Simulation summary

Calculations on La₄Ni₃CO₇ (space group C2) (middle dopant pair) with HSE (remark: doubtful: it includes the strain energy of another functional's geometry) yield a defect pairing energy (negative when pairing is favourable) of -0.063 eV.

With r²SCAN, we obtain for Al₂₅Te₂P₂₇ (space group Cm) (pair in the close arrangement) (remark: doubtful) a defect pairing energy (negative when pairing is favourable) of -0.954 eV.

Calculations on Hg₇BiO₈ (space group Cm) (pair in the far arrangement) with rVV10 yield a defect pairing energy (negative when pairing is favourable) of -0.821 eV.

Calculations on Cs₆Na₃Ir₃O₂Cl₁₆ (space group P1) (pair in the close arrangement) with LC-ωPBE (remark: doubtful: it includes the strain energy of another functional's geometry) yield a defect pairing energy (negative when pairing is favourable) of -0.167 eV.